Simulation summary

* *Si(CH₃)₂(OC(CH₃)(CHC(CH₃)(O))) → *acac + *Si(CH₃)₂ step on platinum (111), acac: acetylacetonate: RPBE//rev-vdW-DF2 E_TS − E_IS, with the adsorbed reactant as initial state 0.47 eV
* the reaction Al(CH3CH(CH2)CH3)Cl2* → Al(CH3CH(CH2)CH3)Cl* + Cl* on Al/Ru-terminated RuAl(110): RPBE//rev-vdW-DF2 E_TS − E_IS, with the adsorbed reactant as initial state 0.26 eV, transition-state energy relative to the gas-phase reactant -0.72 eV
* reaction Ir(EtCp)(chd)* → Ir(cyclo[C(CHCH3)CHCHCHCH])(chd)* + H* on Ir(111) precovered with 3.7 NH per nm², 1.61 nm² cell, chd: 1,3-cyclohexadiene: r²SCAN+rVV10//rev-vdW-DF2 (remark: the same calculation in rev-vdW-DF2 missed its lab check on clean surfaces' barriers; the layer has a lower arrangement that the search missed; the search may have missed a lower arrangement of the layer) E_TS − E_IS, with the adsorbed reactant as initial state 1.05 eV
* the reaction SiH4* → SiH3* + H* on Ni-terminated δ-Ni2Si(100) (axes b < a < c) precovered with 5.7 Cl per nm², 1.05 nm² cell: optB88-vdW//rev-vdW-DF2 (remark: the same calculation in rev-vdW-DF2 missed its lab check on clean surfaces' barriers) E_TS − E_IS, with the adsorbed reactant as initial state 0.43 eV, reverse activation energy relative to the separately adsorbed products 0.55 eV, transition-state energy relative to the gas-phase reactant -0.89 eV, coverage-induced shift of the transition-state energy from its clean-surface value, both relative to the gas phase 0.57 eV
* the reaction Co(CH2CHCH2)(CO)3* → Co(CH2CHCH)(CO)3* + H* on Co/Si-terminated CoSi(100) precovered with 5.1 CH3 per nm², 1.56 nm² cell: rev-vdW-DF2 (remark: this method missed its lab check on clean surfaces' barriers) E_TS − E_IS, with the adsorbed reactant as initial state 0.61 eV, transition-state energy relative to the gas-phase reactant -0.60 eV, coverage-induced shift of the transition-state energy from its clean-surface value, both relative to the gas phase 0.85 eV
* the reaction Mo(PF3)* → Mo* + PF3* on Si-terminated Mo5Si3(110): RPBE//rev-vdW-DF2 (remark: a ligand is bound by another atom than usual) E_TS − E_IS, with the adsorbed reactant as initial state 1.10 eV
* the reaction Ru(CH3)Cp(CO)2* → Ru(CH3)(CO)2* + (Cp)* on Ru(0001) precovered with 7.5 CO per nm², 1.59 nm² cell: r²SCAN+rVV10//rev-vdW-DF2 (remark: the same calculation in rev-vdW-DF2 missed its lab check on clean surfaces' barriers; the barrier may be too high, as the path starts above the reactants' lowest state; the path may rise further; only an estimate, as no saddle converged) E_TS − E_IS, with the adsorbed reactant as initial state 1.24 eV, transition-state energy relative to the gas-phase reactant -1.73 eV
* reaction Al(CH₃CH(CH₂)CH₃)2(EtCp)* → Al(CH₃CH(CH₂)CH₃)2* + (EtCp)* on Al-terminated NiAl(100): optB88-vdW//rev-vdW-DF2 (remark: the same calculation in rev-vdW-DF2 missed its lab check; a bond is so stretched that an adsorbate may be little more than its pieces; an adsorbate's ring lies on the surface, and has nearly left its metal; the path may not begin at the reactant's pose; further bonds break past the saddle) E_TS − E_IS, with the adsorbed reactant as initial state 0.67 eV
* the reaction SiHCl3* → SiHCl2* + Cl* on Si-terminated tetragonal WSi2(112) precovered with 4.8 CH3 per nm², 1.24 nm² cell: rev-vdW-DF2 (remark: this method missed its lab check on clean surfaces' barriers; the barrier may be too high, as the path starts above the reactants' lowest state; the layer rearranges into a higher form than its reference, and a lower one may exist) E_TS − E_IS, with the adsorbed reactant as initial state 1.66 eV, transition-state energy relative to the gas-phase reactant 1.39 eV, coverage-induced shift of the transition-state energy from its clean-surface value, both relative to the gas phase 1.27 eV
* CC(O)CHC(C)O* → CCCHC(C)O* + O* on Al/Cu-terminated η2-CuAl(001) (axes b < c < a): RPBE//rev-vdW-DF2 (remark: the surface itself rearranges) E_TS − E_IS, with the adsorbed reactant as initial state 0.90 eV
* reaction Al(N(CH₃)₂)2Br* → Al(N(CH₃)₂)2* + Br* on Al-terminated D023-ZrAl₃(110): RPBE//rev-vdW-DF2 E_TS − E_IS, with the adsorbed reactant as initial state 0.15 eV, transition-state energy relative to the gas-phase reactant -1.36 eV
* the reaction RhCp(CO)2* → Rh(CO)2* + (Cp)* on Rh(211) precovered with 7.9 O per nm², 1.78 nm² cell: r²SCAN+rVV10//rev-vdW-DF2 (remark: the same calculation in rev-vdW-DF2 missed its lab check on clean surfaces' barriers; the layer rearranges into a higher form than its reference, and a lower one may exist; an adsorbate's ring lies on the surface, and has nearly left its metal; the slab's lower magnetic state isn't used) E_TS − E_IS, with the adsorbed reactant as initial state 0.69 eV
* dissociation of adsorbed CoH(PF₃)₃ into adsorbed Co(PF₃)₃ and H on the Co/Si-terminated CoSi₂(110) surface: RPBE//rev-vdW-DF2 E_TS − E_IS, with the adsorbed reactant as initial state 0.29 eV
* N(CH₃)₂ transfer from adsorbed AlH(N(CH₃)₂) to the Al-terminated Ni₂Al₃(101̄1) surface (leaving adsorbed AlH): RPBE//rev-vdW-DF2 E_TS − E_IS, with the adsorbed reactant as initial state 0.62 eV
* the reaction Ti(N(CH3)2)3(Cp)* → Ti(N(CH3)2)3* + (Cp)* on Si-terminated C54-TiSi2(111) precovered with 8.8 Cl per nm², 1.82 nm² cell: r²SCAN+rVV10//rev-vdW-DF2 (remark: the same calculation in rev-vdW-DF2 missed its lab check on clean surfaces' barriers; the surface itself rearranges; the layer rearranges into a lower form than its reference; an adsorbed state may be short-lived; counts from the reactant's rearranged layer; may include a further rebuilding of the surface; a lower path may have been missed) E_TS − E_IS, with the adsorbed reactant as initial state 1.73 eV
* MoOI₃* dissociation to MoOI₂* and I* on Mo/Si-terminated t-MoSi₂(110): rev-vdW-DF2 (remark: this method missed its lab check) E_TS − E_IS, with the adsorbed reactant as initial state 0.31 eV
* CH₃N(CH₂)CH₃* → CH₃N(CH)CH₃* + H* step on a θ-CuAl₂(101) slab with mixed Al/Cu termination: RPBE//rev-vdW-DF2 E_TS − E_IS, with the adsorbed reactant as initial state 0.95 eV
* reaction iPr-dad* → CH3CH(CH3)NCHCH* + CH3CH(CH3)N* on Ni/Si-terminated NiSi(010) (axes b < a < c), iPr-dad: 1,4-diisopropyl-1,4-diazabutadiene: RPBE//rev-vdW-DF2 (remark: may include a sideways shift of the top layer, which this method favours) E_TS − E_IS, with the adsorbed reactant as initial state 0.59 eV, transition-state energy relative to the gas-phase reactant -0.68 eV
* IrCl(CO)₃* → Ir(CO)₃* + Cl* on Si-terminated IrSi(011) (b < a < c) with 7.6 I nm⁻² preadsorbed, simulation cell of 1.57 nm² in the surface plane: optB88-vdW//rev-vdW-DF2 (remark: the same calculation in rev-vdW-DF2 missed its lab check on clean surfaces' barriers; the saddle has no imaginary mode on a rigid slab; the layer rearranges into a higher form than its reference, and a lower one may exist) E_TS − E_IS, with the adsorbed reactant as initial state 2.62 eV, transition-state energy relative to the gas-phase reactant 1.88 eV
* Si₂H₆* → SiH₃SiH₂* + H* over RuSi(110) in the CsCl structure type, Ru/Si-terminated, carrying 6.2 CO/nm², simulation cell of 0.97 nm² in the surface plane: rev-vdW-DF2 (remark: this method missed its lab check on clean surfaces' barriers; an adsorbate has partly split; an adsorbed state may be short-lived; it may split as it lands; the saddle has no imaginary mode on a rigid slab) E_TS − E_IS, with the adsorbed reactant as initial state 0.19 eV
* Zn(C₂H₅)₂(ads) → Zn(C₂H₅)(ads) + C₂H₅(ads) on Mo(110) at an acac precoverage of 2.3 nm⁻², 1.75 nm² cell, acac: acetylacetonate: rev-vdW-DF2 (remark: this method missed its lab check on clean surfaces' barriers; it may split as it lands; the layer has a lower arrangement that the search missed) E_TS − E_IS, with the adsorbed reactant as initial state 0.23 eV
* dissociation of adsorbed CH₃C(O)CHC(CH₂)O to adsorbed CH₂C(O)CHC(CH₂)O and H on Sc/Si-terminated ScSi(010) (unit cell with c < a < b): RPBE//rev-vdW-DF2 E_TS − E_IS, with the adsorbed reactant as initial state 1.03 eV